Computed values

r2SCAN+rVV10 gives BaAgZnBi2 intermetallic (I-4m2, No. 119) a mean atomic volume of 28.9 A^3/atom.